First-principles data

InGaZnO4 in the amorphous state, H atom (neighbours Zn at 1.67 Å (which has 3 O), Zn at 1.73 Å (3 O); nearest O at 2.47 and 2.55 Å) at interstitial H (charge -1; as H on metal; nearest metals Zn at 1.7 Å, Zn at 1.7 Å, Zn at 2.6 Å, Zn at 2.8 Å and Zn at 3.3 Å) by LAK on r²SCAN geometries (remark: such values missed their lab check, which had only other elements; a learned potential made the glass; usually not the lowest form at this charge; includes a lasting rearrangement of the glass) => quadrupole coupling C_Q of ²H 0.071 MHz, field-gradient asymmetry η 0.15